Compound	Symmetry	Functional	Optical reflectivity at a wavelength of 589 nm [%]	n(589 nm)	Optical constant k at λ = 589 nm	n(193 nm)	Optical constant k at λ = 193 nm	experimental value
ZnSe	Fm-3m	DFT (r2SCAN)	32.47	3.646	0.116	1.388	2.439	ZnSe (F-43m): refractive index = 2.4 (at 2500 nm)